Simulation summary

[PET-OMAD-S (machine-learned potential)] ZrCuP2 (No. 129): lowest Γ-point phonon frequency excluding acoustic modes (imaginary reported as negative) = 98.76 1/cm
[PET-OMAD-S (machine-learned potential)] AuBa3 (No. 166): lowest Γ-point phonon frequency excluding acoustic modes (imaginary reported as negative) = 22.53 1/cm
[PET-OMat-S (machine-learned potential)] ordered Cd0.6Hg0.4Te (No. 44): lowest Γ-point phonon frequency excluding acoustic modes (imaginary reported as negative) = 21.88 1/cm
[PET-MAD-S 1.6+D3(BJ) (machine-learned potential)] SbAt3 (No. 148): lowest Γ-point phonon frequency excluding acoustic modes (imaginary reported as negative) = 31.29 1/cm
[SevenNet-0 (machine-learned potential)] Au2PtY (No. 139): lowest Γ-point phonon frequency excluding acoustic modes (imaginary reported as negative) = 56.85 1/cm
[DFT-PBEsol] CuMn2As2O8 (No. 2): lowest Γ-point phonon frequency excluding acoustic modes (imaginary reported as negative) = 91.47 1/cm
[DFT-PBEsol] BiCa2As (No. 123): lowest Γ-point phonon frequency excluding acoustic modes (imaginary reported as negative) = 49.96 1/cm
[PET-OMat-S (machine-learned potential)] Sn6Rh4La (No. 121): lowest Γ-point phonon frequency excluding acoustic modes (imaginary reported as negative) = 55.66 1/cm
[MACE-MPA-0 (machine-learned potential)] AgSnBi (R-3m): lowest Γ-point phonon frequency excluding acoustic modes (imaginary reported as negative) = 32.05 1/cm
[MACE-MPA-0+D3(BJ) (machine-learned potential)] ZrTeSe4 (No. 12): lowest Γ-point phonon frequency excluding acoustic modes (imaginary reported as negative) = 40.84 1/cm
[SevenNet-0 (machine-learned potential)] AgAu2RhSc4 (No. 166): lowest Γ-point phonon frequency excluding acoustic modes (imaginary reported as negative) = -28.93 1/cm
[SevenNet-0 (machine-learned potential)] PdIrHf2 (No. 12): lowest Γ-point phonon frequency excluding acoustic modes (imaginary reported as negative) = 61.00 1/cm
[MACE-MPA-0 (machine-learned potential)] Sc4C2SSe (No. 187): lowest Γ-point phonon frequency excluding acoustic modes (imaginary reported as negative) = 107.8 1/cm
[PET-MAD-S 1.6+D3(BJ) (machine-learned potential)] InSbSe3 (No. 36): lowest Γ-point phonon frequency excluding acoustic modes (imaginary reported as negative) = 22.10 1/cm
[DFT-PBEsol] BeCu2I4 (I-42m): lowest Γ-point phonon frequency excluding acoustic modes (imaginary reported as negative) = 52.56 1/cm
[DFT-PBEsol] Zn3CdS3Se (No. 8): lowest Γ-point phonon frequency excluding acoustic modes (imaginary reported as negative) = 50.50 1/cm
[DFT-PBEsol] Ga2RhSc3 (No. 123): lowest Γ-point phonon frequency excluding acoustic modes (imaginary reported as negative) = 101.0 1/cm
[DFT-PBEsol] ordered GeSe0.5Te0.5 (No. 160): lowest Γ-point phonon frequency excluding acoustic modes (imaginary reported as negative) = 68.04 1/cm
[AM05] Cu2CaBaSi2 (No. 164): lowest Γ-point phonon frequency excluding acoustic modes (imaginary reported as negative) = 84.57 1/cm
[DFT-PBEsol] NaAg2TlSe2 (P-3m1): lowest Γ-point phonon frequency excluding acoustic modes (imaginary reported as negative) = 38.76 1/cm
[PET-OMat-S (machine-learned potential)] Cu4Ni3 (No. 12): lowest Γ-point phonon frequency excluding acoustic modes (imaginary reported as negative) = 15.70 1/cm
[DFT-PBEsol] Zr5Ru (C2/m): lowest Γ-point phonon frequency excluding acoustic modes (imaginary reported as negative) = 86.61 1/cm
[PET-OMAD-S (machine-learned potential)] In2Rh3Mg (No. 65): lowest Γ-point phonon frequency excluding acoustic modes (imaginary reported as negative) = 84.21 1/cm
[PET-OMAD-S (machine-learned potential)] Au8PdMg2 (No. 12): lowest Γ-point phonon frequency excluding acoustic modes (imaginary reported as negative) = 59.75 1/cm